compound	system	method	remark	stable charge across the gap of amorphous InGa3Zn2O8 [e]
O vacancy with 2 added F atoms near the amorphous HfO₂/amorphous InGa₃Zn₂O₈ interface	0.7 Å into the amorphous InGa3Zn2O8 from interface 1	HISS	one site in one model; shallow levels aren't counted	0.00
aluminum on the gallium site near the interface of a-Al₂O₃ on a-InGa₃Zn₂O₈	2.1 Å into the amorphous InGa3Zn2O8 from interface 1	r2SCAN meta-GGA	one site in one model; shallow levels aren't counted	0.00